Calculated properties

Q: What does PBE+D3(BJ) give for WReS4 [Pm, #6]?
A: The density ρ is 7.774 g/cc, the average nearest-neighbour interatomic distance is 2.399 Å, the cell length a is 5.640 Å, the unit cell dimension b is 3.170 Å, the length of lattice vector c is 11.98 Å and the conventional-cell β is 96.54 deg.